Simulation summary

We ran r²SCAN on Dy2NiCu3Si4 in P-4m2 and found that its ρ(300 K) is 11.3 μΩ cm. When AgBO2 in P41212 is calculated with a learned potential, on a structure that the potential relaxed and DFT didn't, the volume after relaxation with a machine-learning interatomic potential instead of DFT is 10.26 Å^3/atom, the E_f (MLIP energy and geometry, not DFT-relaxed) is -1.661 eV/atom and the ML-potential decomposition energy (negative if stable, structure relaxed by the potential and not by DFT) is 91 meV/atom. When rutile ZnF2 in P42/mnm (temperature: 900, bands: hse06, carriers: holes, doping: 19) is calculated with perturbation theory (r2SCAN), the high-frequency dielectric constant used as input to AMSET is 2.4. We ran r²SCAN on Tb2MgNi6Al7Si2 in Cmmm and found that its ρ(300 K) is 13.1 μΩ cm. We ran HSE on α-B in R-3m and found that its calculated Eg^dir is 2.45 eV, its density is 2.51 g/cm3 and its energy relative to competing phases is 0 meV/atom. Measurements on B (amorphous) find a smallest direct gap of 2.08 eV (298 K, onset of direct absorption, tentative assignment, 0.37 um film, optical absorption). Measurements on B (black) find a density of 2.34 g/cm³. When the (1 1 2) Zr2MoN2 surface in I4/mmm is calculated with GGA-PBEsol, the E_vac − EF is 3.13 eV. We ran r²SCAN on In3Se4 in R-3m (spin-orbit: if heavy) and found that its electrical resistivity due to phonon scattering at 300 K in the direction of highest conductivity (r²SCAN plus any spin-orbit coupling correction) is 70.08 μΩ cm, its r2SCAN electrical resistivity anisotropy ratio (max/min, including any SOC correction) is 7.52, its phonon contribution to the electrical resistivity at 77 K (Ziman formula) is 22.41 μΩ cm, its phonon-limited TCR at 300 K (r2SCAN, including any SOC correction) is 0.340 % per K, its Drude momentum relaxation time of electrons at 300 K in r2SCAN, with any spin-orbit coupling correction included is 4.5 fs and its Drude plasma frequency from r2SCAN, SOC-corrected where applicable is 3.31 eV. We ran r²SCAN on ZnAlON in R3m (temperature: 300, grain: 20) and found that its lattice thermal conductivity along the c axis at 300 K (BTE, r2SCAN) is 42.37 W m-1 K-1. When VWCl6 in P-31m is calculated with r2SCAN+U+rVV10, the shear modulus G is 7 GPa and the Young's modulus is 19 GPa. When GaP in Cm is calculated with r²SCAN, the formation energy per atom is -0.37 eV/atom. Experiment gives GaP (zincblende, F-43m) a formation enthalpy of -102.5 kJ/mol (300 K). We ran r2SCAN+rVV10, from the optical spectrum on PrYTe2 in R-3m and found that its plasma frequency of the Drude term is 5.09 eV. We ran r²SCAN on ErFeC in P42/mmc and found that its average volume per atom is 15.4 Å^3/atom.